We ran PBEsol on r²SCAN geometries on the model's 4 Hf atoms bonded to eight O in the amorphous HfO2 in a stack of a-HfO₂ between two TiN(001) contacts (remark: atoms' shifts narrowly missed their lab check; one small model of the interface; the stack has a lower, rebuilt form; the shift's zero is unsure by a few tenths of an eV; the frozen core made Hf's shifts 21% too large in test molecules) and found that its mean Hf 4f binding energy shift in the initial-state approximation, relative to the average binding energy in amorphous HfO₂ at 3–5.5 Å from the metal is 0.38 eV, its min. initial-state Hf 4f BE shift vs. the mean BE in a-HfO₂, 3–5.5 Å from the metal is 0.21 eV and its highest initial-state Hf 4f chemical shift referenced to the mean peak position in amorphous HfO₂ between 3 and 5.5 Å from the metal is 0.52 eV.